First-principles data

A defect pair of the Cu interstitial and a B atom occupying a Si lattice site in alpha-quartz O2Si (net spin 1 μB at charge -1 and 0 μB at charge -2, in a metastable form at charge -2) was studied in HISS (remark: one charge is never the lowest (negative U); such values missed their lab check), where its vertical photoionization energy for electron emission from charge state -2 equals 3.18 eV and its vertical emission energy for radiative hole capture at charge state -2 equals 5.80 eV.

Within HSE06 hybrid DFT, a Ta atom occupying a Hf lattice site in ordered Hf0.5Zr0.5O2 [Pc] (net spin 1 μB at charge -2 and 0 μB at charge -3) (remark: one charge is never the lowest (negative U); such energies were too low in their lab check) is found to have a vertical photoionization energy for electron emission from charge state -3 of 1.68 eV.

Within DD-r2SCAN, a C atom occupying a La lattice site in hexagonal La2O3 (net spin 1 μB at charge +2 and 0 μB at charge +1) (remark: the same atoms are lower as another defect; the host also self-traps holes; such values missed their lab check) is found to have an E_abs for hole photoemission to the valence band from q = +2 (vertical) of 2.57 eV.

Within DD-r2SCAN, a Br atom occupying an O lattice site in bixbyite In2O3 [Ia-3] (net spin 0 μB at charge +3 and 1 μB at charge +2) (remark: the host also self-traps holes; such values missed their lab check) is found to have an E_abs for hole photoemission to the valence band from q = +3 (vertical) of 2.84 eV.